## IrBa6P2I3 (C2/m, #12)
r²SCAN+rVV10 results
formation enthalpy: -1.47 eV per atom